r2SCAN meta-GGA predicts that the (011) surface of RhIr3Ge4 (Pm) (slab: large) has an adsorption energy of H2O by r2SCAN of -0.39 eV, an adsorption energy of NH3 by r2SCAN of -0.74 eV and an adsorption energy of H2O less that of NH3 by r2SCAN of 0.35 eV.
r2SCAN meta-GGA gives a Co1 Ni1(102) slab (P4/nmm) (slab: large) an adsorption energy of H2O by r2SCAN of -0.46 eV, an adsorption energy of NH3 by r2SCAN of -0.90 eV and an adsorption energy of H2O less that of NH3 by r2SCAN of 0.43 eV.
r2SCAN meta-GGA gives a Co2 P1 Si1(011) slab (P2_1/m) (slab: large) an adsorption energy of H2O by r2SCAN of -0.69 eV, an adsorption energy of NH3 by r2SCAN of -1.27 eV and an adsorption energy of H2O less that of NH3 by r2SCAN of 0.58 eV.
r2SCAN meta-GGA gives a tungsten diboride(01-111) slab (R-3m) (slab: large) an adsorption energy of H2O by r2SCAN of -0.89 eV, an adsorption energy of NH3 by r2SCAN of -1.50 eV and an adsorption energy of H2O less that of NH3 by r2SCAN of 0.61 eV.
r2SCAN meta-GGA gives an Al1 Rh2 Zn1(110) slab (Fm-3m) an adsorption energy of H2O by r2SCAN of -0.40 eV.
r2SCAN meta-GGA predicts that a Cu7 Os1 Pd12 Pt12(111) slab (Pm-3m) (slab: large) has an adsorption energy of H2O by r2SCAN of -0.84 eV, an adsorption energy of NH3 by r2SCAN of -1.58 eV and an adsorption energy of H2O less that of NH3 by r2SCAN of 0.75 eV.
r2SCAN meta-GGA gives the (0001) surface of Mn2Co8Ir10B (R-3m) (slab: large) an adsorption energy of H2O by r2SCAN of -0.58 eV, an adsorption energy of NH3 by r2SCAN of -1.50 eV and an adsorption energy of H2O less that of NH3 by r2SCAN of 0.92 eV.
r2SCAN meta-GGA gives the (130) surface of Pt2CuB (Immm) an adsorption energy of H2O by r2SCAN of -0.63 eV, an adsorption energy of NH3 by r2SCAN of -1.37 eV and an adsorption energy of H2O less that of NH3 by r2SCAN of 0.74 eV.
r2SCAN meta-GGA predicts that an Ir3 Ru1(0001) slab (R-3m) (slab: large) has an adsorption energy of H2O by r2SCAN of -0.45 eV.
r2SCAN meta-GGA gives a C3 Mo1 Re1 Rh2 Ti2(0001) slab (R3m) an adsorption energy of H2O by r2SCAN of -0.59 eV, an adsorption energy of NH3 by r2SCAN of -1.12 eV and an adsorption energy of H2O less that of NH3 by r2SCAN of 0.52 eV.
r2SCAN meta-GGA gives the (112) surface of ScRh2Sn (I4/mmm) an adsorption energy of H2O by r2SCAN of -0.94 eV, an adsorption energy of NH3 by r2SCAN of -1.10 eV and an adsorption energy of H2O less that of NH3 by r2SCAN of 0.17 eV.
r2SCAN meta-GGA predicts that the (0001) surface of CoIr2 (P63/mmc) (slab: large) has an adsorption energy of H2O by r2SCAN of -0.47 eV.